We ran r2SCAN on HSE06 geometries on rhenium replacing aluminum (Re_Al) in α-Al2O3 (charge +2, spin 1, about C1 symmetry, nucleus: Al with 6 O at 1.84 to 1.96 Å, 3.33 Å from the atom with the most spin, the lower in axial coupling's size of 2 such) (remark: the isotropic part lacks core polarization) and found that its ²⁷Al Fermi contact coupling A_iso is 7.62 MHz and its b(²⁷Al) = (A∥ − A_iso)/2 is 1.02 MHz.